According to PBE, the (100) surface of TiNbO4 in Cmmm (13.4 Å film) has a density of states within about 0.2 eV of the Fermi level of 0.500 states/eV per atom.

According to HSE06, trigonal Bi3TeSe2 in P3m1 has a computed gap between filled and empty levels of 0.000 eV.

According to PBE, a (110) slab of tetragonal ordered Sc0.6In0.4N in I4/mmm (6.9 Å slab) has a mean distance to the nearest neighbour of 2.229 Å, a distance between the film's outermost nuclei of 4.690 Å and a shortest distance between two atoms of 2.180 Å.

According to rev-vdW-DF2, a (111) slab of cubic Ir3V in Pm-3m (4.4 Å slab) has a work function of 5.3 eV.

At the LDA level, monoclinic ordered Bi2S1.5Te1.5 in C2/m shows a volume of 30 Å³/atom.

According to r2SCAN, the point defect Cd_Sb (5-fold site) in orthorhombic Cu2SrSb2 in Cmme (substitution level 1/12) (remark: doubtful) has a density of states within about 0.4 eV of the Fermi level of 0.225 states/eV per atom.

At the PBE level, a (010) slab of orthorhombic ordered W0.5Mo0.5Si2 in Cmmm (7.9 Å slab) shows a density of states within about 0.2 eV of the Fermi level of 0.487 states/eV per atom.

At the PET-MAD-S 1.6 (machine-learned potential) level, rhombohedral Au3K3Sb2 in R-3m shows an energy of formation of -0.5 eV/atom.

According to TPSS, a (10-10) slab of wurtzite AlN in P63mc (13.5 Å slab) (remark: doubtful: it includes the strain energy of another functional's geometry) has a surface energy of 2.3 J/m2.

At the r2SCAN+rVV10 level, the neutral point defect v_Mo (site 3 of 3) in monoclinic Mo3WS4Te4 in Pm (24 atoms/cell) (remark: doubtful) shows a net spin moment of the cell of 0.462 μB and a largest spin moment on one atom of 0.286 μB.

At the PBEsol level, cubic Laves phase Ni2Sc shows a lattice constant a of 6.811 Å. In experiments on it, a = 6.926 Å (C15 Cu2Mg type).

According to PBEsol, the neutral point defect v_Se in rhombohedral LiSbSe2 in R-3m (28-atom cell, chemical potentials of the pure elements) has a defect formation energy of 1.8 eV.